{"compound": "Mo₅O₁₄Cl₂", "space_group": "No. 8", "method": "r²SCAN+rVV10", "G [GPa]": 32, "Young modulus [GPa]": 76}
{"compound": "antifluorite beryllium carbide", "measured": "Young's modulus = 350 GPa", "method": "r²SCAN+rVV10", "G [GPa]": 244, "Young modulus [GPa]": 526}